Simulation summary

Sc3ZrAl8 in R3m by r²SCAN → permittivity at 633 nm (ε1) 0.62, permittivity at 633 nm (ε2) 37